Computed values

WCl5 adsorbed on bare wurtzite ZnO(10-10) (coverage 0.75 per nm², intact) was studied in r2SCAN+rVV10 (remark: a bond of the surface opens), where its shortest bond from adsorbate Cl to surface Zn equals 2.25 Å, its shortest bond from adsorbate W to surface O equals 1.88 Å and its largest change in W-Cl bond length on adsorption equals 0.345 Å.